Computed values

r2SCAN+D3(BJ) gives Hf substituting for La in NaCaLaF6 (P3) (1 in 6) (remark: doubtful: the cell isn't fully relaxed) a net spin magnetisation per cell of 1 Bohr magnetons and a highest spin moment of any atom of 0.189 Bohr magnetons.